Calculated properties

a bilayer of α-In2Se3 (fourfold side up) on α-In2Se3 (fourfold side down) midway between AbBcA BaCcB and AbBcA CbAaC stacking (at -4% biaxial strain, sites lettered from the bottom, anions in capitals) was studied in DFT (LDA) (remark: not checked against measurements; a layer's own planes slip at some shifts, so it may keep its form only by symmetry), where its total energy minus that of the AbBcA BaCcB-stacked structure equals 18.63 meV per unit cell and its interlayer distance between facing atomic planes equals 3.017 Å.